[r²SCAN] ZrO2 in the tetragonal P42/nmc structure with Y replacing 6.25% of the cations, charge-balanced by vacancies on 1.56% of the O sites, clamped to the polar phase's (001) plane at -2% biaxial strain, in its own lowest orientation, one quasi-random Zr30Y2O63 cell (remark: the same calculation in r2SCAN+rVV10 missed its lab check): ΔE vs. polar Pca21 film = -6.6 meV per formula unit
[PBEsol] Pbcn-phase HfO2, clamped to the polar phase's (001) plane at +2% biaxial strain, in its own lowest orientation (remark: not checked against measurements): ΔE vs. polar Pca21 film = 113.5 meV per formula unit
[r2SCAN+rVV10] orthorhombic antipolar HfO2 (space group No. 61, Pbca) containing calcium on 3.12% of its cation sites and charge-balancing oxygen vacancies on 1.56% of its O sites, clamped to the polar phase's (001) plane at +1% biaxial strain, in its own lowest orientation, one quasi-random Hf31CaO63 cell (remark: not checked against measurements): ΔE vs. polar Pca21 film = -22.1 meV per formula unit
[LDA] monoclinic (P21/c) ZrO2 with Ce on 6.25% of the cation sites, clamped to the polar phase's (001) plane at -3% biaxial strain, in its own lowest orientation, one quasi-random Zr30Ce2O64 cell (remark: not checked against measurements; the monoclinic phase is strongly distorted): ΔE vs. polar Pca21 film = -12.9 meV per formula unit
[HSE06 on r2SCAN+rVV10 geometries] monoclinic P21/c ZrO2 with 6.25% cation-site Sc doping and 1.56% of O sites vacant for charge compensation, clamped to the polar phase's (111) plane at +1% biaxial strain, in its own lowest orientation, one quasi-random Zr30Sc2O63 cell (remark: not checked against measurements): ΔE vs. polar Pca21 film = 25.9 meV per formula unit
[PBEsol] Pca2₁ Hf0.5Zr0.5O2 with 6.25% Ge on the cation sites, clamped to the polar phase's (001) plane at -2% biaxial strain, in its own lowest orientation, one quasi-random Hf15Zr15Ge2O64 cell (remark: not checked against measurements): ΔE vs. polar Pca21 film = -10.4 meV per formula unit
[PBEsol] tetragonal (P42/nmc) Hf0.5Zr0.5O2 with Al on 6.25% of the cation sites and compensating vacancies on 1.56% of the O sites, clamped to the polar phase's (111) plane at +1% biaxial strain, in its own lowest orientation, one quasi-random Hf15Zr15Al2O63 cell (remark: the same calculation in r2SCAN+rVV10 missed its lab check; the tetragonal cell is distorted, and is tetragonal only on average): ΔE vs. polar Pca21 film = 16.4 meV per formula unit
[r2SCAN+rVV10] monoclinic P21/c Hf0.5Zr0.5O2 with 3.12% cation-site Mg doping and 1.56% of O sites vacant for charge compensation, clamped to the polar phase's (001) plane at +2% biaxial strain, in its own lowest orientation, one quasi-random Zr16Hf15MgO63 cell (remark: not checked against measurements): ΔE vs. polar Pca21 film = -69.4 meV per formula unit